Calculated properties

[optB88-vdW] CaTaGe [#129], neutral C_i center, 24-atom supercell, elemental reference states (remark: doubtful: it includes the strain energy of another functional's geometry): E_f = -0.7 eV